Calculated properties

Calculations on the (100) surface of B2Te5 (space group I4/m) (7.6 Å film) with revPBE yield an E$_{vac}$ − E$_{CBM}$ of 3.91 eV.
With DFT (PBEsol), we obtain for a (11$\bar{2}$0) slab of AlO$_3$Sc (space group R3c) (10.1 Å thick film) an E$_{vac}$ − E$_{CBM}$ of 2.79 eV.
Calculations on a (11$\bar{2}$0) slab of B$_2$PSb (space group P3m1) (6.9 Å thick film) with DFT (PBEsol) yield an E$_{vac}$ − E$_{CBM}$ of 4.36 eV.
Calculations on the (11-20) surface of La2O2Se (space group P-3m1) (8.1 Å film) with HSE06@PBE yield an E$_{vac}$ − E$_{CBM}$ of 1.38 eV.
With MS2, we obtain for a (0001) slab of O$_2$Sn (space group P3$_2$21) (8.3 Å thick film) an E$_{vac}$ − E$_{CBM}$ of 5.48 eV. In the lab, O2Sn (P42/mnm) shows an electron affinity of 4.3 eV.
Calculations on a 2D sheet of Br$_5$CdClTi with DFT (PBEsol) yield an E$_{vac}$ − E$_{CBM}$ of 5.55 eV.
With HSE06@PBE, we obtain for a (11$\bar{2}$0) slab of w-BN (5.1 Å thick film) an E$_{vac}$ − E$_{CBM}$ of 2.03 eV. Experiment gives BN (cubic, F-43m) an electron affinity of -0.3 eV.
With HSE06@PBE, we obtain for a (010) slab of MgO$_3$Sn$_2$ (space group P2$_1$/m) (4.0 Å thick film) an E$_{vac}$ − E$_{CBM}$ of 2.16 eV.